At the CCSD(T)//PBE0-D3(BJ) level, the gas-phase reaction SiMe3(Me-amd) → SiMe2(Me-amd) + Me (Me-amd: N,N'-dimethylacetamidinato) shows an enthalpy of bond dissociation at 298 K of 350.4 kJ/mol.